DFT results

Formula; Space group; Theory; net spin moment [μ_B/atom]
MnB4; P21/c; rVV10; 0.0